First-principles data

Crystal & Space group & Theory & Result \\
\hline
LaAuOTe & Cmme & r2SCAN & rms displacement at 298 K (La, a) 0.074 Å; rms displacement at 298 K (La, b) 0.077 Å; rms displacement at 298 K (La, c) 0.089 Å; rms displacement at 298 K (Au, a) 0.156 Å; rms displacement at 298 K (Au, b) 0.143 Å; rms displacement at 298 K (Au, c) 0.128 Å \\
ordered GeTe0.5Se0.5 & Pm & r2SCAN+rVV10 & rms displacement at 298 K (Se, a) 0.127 Å; rms displacement at 298 K (Se, b) 0.115 Å; rms displacement at 298 K (Se, c) 0.117 Å \\